DFT results

* ZnNi2O4 spinel: vdW-DF2 DOS near E_F (about ±0.4 eV) 0.496 states/eV per atom, spin polarization near the Fermi level 94.40 %, max. atomic spin moment m_s 0.809 Bohr magnetons
* trigonal PbSiCSn (P3m1, no. 156): rev-vdW-DF2 DOS near E_F (about ±0.4 eV) 0.346 states/eV per atom
* Pt8GeSi7 (Pm): PBEsol DOS near E_F (about ±0.4 eV) 0.249 states/eV per atom
* Na2V3S6Te (P-62m): WC (remark: doubtful: the average over energy may be far from the value at the Fermi level itself, and can even change the other way) DOS near E_F (about ±0.4 eV) 0.423 states/eV per atom
* Hf3W3C5 (Cm): LDA DOS near E_F (about ±0.4 eV) 0.361 states/eV per atom
* cubic Ni3S4 (Fd-3m, no. 227): r2SCAN DOS near E_F (about ±0.4 eV) 0.587 states/eV per atom
* orthorhombic ordered Sn0.5Ge0.5Te2 (Cmc21, no. 36): LDA+SOC DOS near E_F (about ±0.4 eV) 0.457 states/eV per atom
* hexagonal Cu4Ga2O7 (P63/mmc, no. 194): PBEsol DOS near E_F (about ±0.4 eV) 0.703 states/eV per atom, spin polarization near the Fermi level -28.82 %, max. atomic spin moment m_s 0.442 Bohr magnetons
* tetragonal Mn3Cu3ZnAl5 (P4mm, no. 99), -0.8% strain applied along the [100] axis: PBEsol DOS near E_F (about ±0.4 eV) 0.440 states/eV per atom, spin polarization near the Fermi level -19.27 %, max. atomic spin moment m_s 2.312 Bohr magnetons, strain energy per atom 0.417 meV/atom, uniaxial normal stress (compression negative) -1.165 GPa
* AlWN2 (P-6m2), on the lattice of VWN2: rSCAN DOS near E_F (about ±0.4 eV) 0.338 states/eV per atom
* tetragonal LiVF4 (I41md, no. 109): revPBE (remark: doubtful) DOS near E_F (about ±0.4 eV) 0.496 states/eV per atom, spin polarization near the Fermi level 100 %
* monoclinic TiSnS2Se2 (Cm, no. 8), -3.6% strain applied along the [100] axis: PBE (remark: doubtful: the average over energy may be far from the value at the Fermi level itself, and can even change the other way) DOS near E_F (about ±0.4 eV) 0.268 states/eV per atom
* monoclinic Al8C3Sn3 (C2/m, no. 12), 7.5 GPa: PBE DOS near E_F (about ±0.4 eV) 0.251 states/eV per atom
* monoclinic Hf2TiVSe8 (Pm, no. 6): r2SCAN DOS near E_F (about ±0.4 eV) 0.265 states/eV per atom, spin polarization near the Fermi level 72.37 %, max. atomic spin moment m_s 1.421 Bohr magnetons
* orthorhombic ZrFe6Si6 (Cmmm, no. 65), +2.25% uniaxial deformation along [1-100], cell otherwise fixed: r2SCAN DOS near E_F (about ±0.4 eV) 0.620 states/eV per atom, max. atomic spin moment m_s 2.079 Bohr magnetons
* V2H (I41/amd), -3% biaxial strain in the (001) plane, other dimensions held: PBEsol DOS near E_F (about ±0.4 eV) 0.649 states/eV per atom, mean in-plane stress (negative in compression) -17.52 GPa